Calculated properties

At the DFT-r2SCAN level, rhombohedral B2MgO6Sn in R-3 (window: 900 1050) shows a Raman shift of the strongest line from 900 to 1050 cm⁻¹ of 940 cm^-1, a Raman scattering efficiency of the strongest peak in the 900–1050 cm⁻¹ range of 2.0 10⁻⁹ per cm and steradian, a total Raman scattering efficiency in the 900–1050 cm⁻¹ range (excluding LO modes) of 2.0 10⁻⁹ per cm and steradian, an area fraction of the most intense Raman band in the 900–1050 cm⁻¹ range among all bands above 50 cm⁻¹ (excluding longitudinal modes) of 1 % and a highest zone-centre vibrational wavenumber excluding the longitudinal-optical (LO) shift of 1247 cm^-1.